First-principles data

Crystal, Space group, observed, Theory, G [GPa], Tensile modulus [GPa]
Mg4BeSi5F30, P1, -, r2SCAN, 40, 81
LaCuO3, "R-3c, No. 167", -, r²SCAN+U, 71, 187
BeAl3B6O13(OH)3, R3m, -, r2SCAN, 163, 391
Cu2MgO4, "Fd-3m, No. 227", -, r²SCAN+U, 65, 174
aluminum phosphate, "P-1, No. 2", "AlPO4 (berlinite, P3121): shear modulus = 33 GPa (single crystal, 298 K, isotropic average)", r2SCAN, 34, 76
AgNiFeSnO5, Pca21, -, r²SCAN+U, 41, 114
Pd2PtHg5Te, "P-4m2, No. 115", -, r²SCAN+rVV10, 21, 59
magnesium telluride, "F-43m, No. 216", -, r²SCAN+rVV10, 13, 35